{"formula": "alpha-GeTe", "sg": "R3m", "case": "Mn on Ge's site", "xc": "DD-RSH-CAM", "distance from the Mn atom to its nearest neighbour, Te (charge 0) [Å]": 2.90, "displacement of the Mn atom from the lattice site (charge 0) [Å]": 0.14}